First-principles data

At the r²SCAN level, NbSBr (space group R3m) shows a r2SCAN electronic dielectric constant of 10.09.